When UFe2P2 [P4/nmm] (+1% (001) biaxial strain) is calculated with MACE-MPA-0 (machine-learned potential), the lowest ω_opt(Γ) (< 0 if imaginary) is 58.93 cm^-1. We ran r2SCAN meta-GGA on CrRh3 [Pm-3m] (uniaxial [111] strain of +3.6%) and found that its electronic density of states near the Fermi level (within about 0.2 eV) is 1.037 states/eV per atom, its avg. Fermi velocity v_F is 4.821 10⁵ m/s, its spin polarization near E_F is 24.16 %, its highest spin magnetic moment among all atomic sites is 2.988 Bohr magnetons, its E_strained − E_unstrained is 21.51 meV atom⁻¹ and its longitudinal stress in uniaxial tension (+) or compression (−) is 13.66 GPa. When Hf3NbC2Si2 [P3m1] is calculated with optB86b-vdW, the electronic density of states near the Fermi level (within about 0.2 eV) is 0.464 states/eV per atom. When a sheet of WMoO6 (biaxial strain ε_∥ = -0.8%) is calculated with DFT (PBEsol), the hole effective mass (harmonic mean over directions) is 1.187 m_e, the E_strained − E_unstrained is 2.180 meV atom⁻¹ and the mean in-plane 2D stress (positive = tensile) is -1.877 N/m.